First-principles data

formula & space group & case & functional & result \\
\hline
TlAsSe2 & R3m & on the lattice of TlAsTe2 & MACE-MPA-0 (machine-learned potential) & lowest q = 0 optical phonon frequency ν_opt (minus sign if imaginary) -57.72 cm-1 \\
PbCd2SeTe2 & Cm & - & DFT-r2SCAN & lowest q = 0 optical phonon frequency ν_opt (minus sign if imaginary) 22.87 cm-1; mean high-frequency relative permittivity 7.466; static refractive index n(0) averaged over directions 2.732 \\
ZrRuNiGa & F-43m & - & DFT-HSE06 & lowest q = 0 optical phonon frequency ν_opt (minus sign if imaginary) 165.4 cm-1 \\
chalcopyrite magnesium germanium phosphide & - & external pressure of 1.5 GPa & DFT-HSE06 & lowest q = 0 optical phonon frequency ν_opt (minus sign if imaginary) 111.4 cm-1 \\
GaB2N2P & I-4m2 & at 9 GPa & DFT-r2SCAN & lowest q = 0 optical phonon frequency ν_opt (minus sign if imaginary) 210.6 cm-1; directionally averaged lattice thermal conductivity κ_L at 300 K 64.12 W/mK; lattice thermal conductivity perpendicular to the c axis at 300 K 75.25 W/mK; direction-averaged lattice contribution to the thermal conductivity at 300 K with every element isotopically pure 69.06 W/mK \\
tetragonal SSeSn & I41md & +0.5% uniaxial strain parallel to [110] & DFT-PBEsol & lowest q = 0 optical phonon frequency ν_opt (minus sign if imaginary) 49.03 cm-1; directionally averaged lattice thermal conductivity κ_L at 300 K 4.097 W/mK; lattice thermal conductivity perpendicular to the c axis at 300 K 4.167 W/mK; c-axis lattice thermal conductivity at 300 K 3.956 W/mK; direction-averaged lattice contribution to the thermal conductivity at 300 K with every element isotopically pure 4.146 W/mK \\
rhombohedral AgF2Rb & R-3m & - & DFT-PBEsol & lowest q = 0 optical phonon frequency ν_opt (minus sign if imaginary) 75.02 cm-1; mean high-frequency relative permittivity 2.400; static refractive index n(0) averaged over directions 1.549; birefringence Δn (n_e − n_o) -0.027 \\
rhombohedral MgPb3S4 & R-3m & - & PET-MAD-S 1.6 (machine-learned potential) & lowest q = 0 optical phonon frequency ν_opt (minus sign if imaginary) 37.61 cm-1 \\
tetragonal Rh3Sn & I4/mmm & biaxial ε_∥ = -3%, (100) plane & SevenNet-l3i5 (machine-learned potential) & lowest q = 0 optical phonon frequency ν_opt (minus sign if imaginary) 100.2 cm-1 \\
trigonal AsGa3InP3 & P3m1 & - & DFT-HSE06 & lowest q = 0 optical phonon frequency ν_opt (minus sign if imaginary) 54.24 cm-1 \\
triclinic Cl5CoFSn & P1 & external pressure of 1 GPa & DFT-r2SCAN & lowest q = 0 optical phonon frequency ν_opt (minus sign if imaginary) 88.65 cm-1 \\
Y2CN2O2 & P63/mmc & +2.25% uniaxial strain along [0001] & DFT-PBEsol & lowest q = 0 optical phonon frequency ν_opt (minus sign if imaginary) 31.14 cm-1; mean high-frequency relative permittivity 4.122; static refractive index n(0) averaged over directions 2.030; birefringence Δn (n_e − n_o) 0.313 \\